Calculations on orthorhombic CoRhLu2C2 (Pmmm) (-0.75% biaxial strain in the (100) plane) with GGA-PBE yield a calculated band gap of 0.0 eV.
With LAK, we obtain for rhombohedral Al2YLaO6 (R32) a m_e* of 1.25 m_0.
Calculations on tetragonal ordered Ba0.5Ca0.5TiO3 (P4mm) with WC (remark: doubtful: it includes the strain energy of another functional's geometry) yield an E_form of -3.4 eV/atom.
Calculations on a 2D slab of CuO with GGA-PBE yield a WF of 4.9 eV.